SnGe7 (Pmm2), +1.6% equibiaxial strain in (001) by PET-OMat-S (machine-learned potential) → E_strained − E_unstrained 4.546 meV/atom, mean biaxial stress (tension positive) 1.777 GPa
ReCo2Si7 (Cmcm) by PBE → cell volume per atom 13.5 Å3/atom
NiAl2 (Immm), -0.8% equibiaxial strain in (001) by PBEsol → DOS within ~0.2 eV of EF 0.281 states/eV per atom, average vF 7.475 10⁵ m/s, E_strained − E_unstrained 0.874 meV/atom, mean biaxial stress (tension positive) -1.021 GPa
CoCuAl2 (P4/mmm), under 2.5 GPa by PET-OMat-S (machine-learned potential) → cell volume per atom 12.2 Å3/atom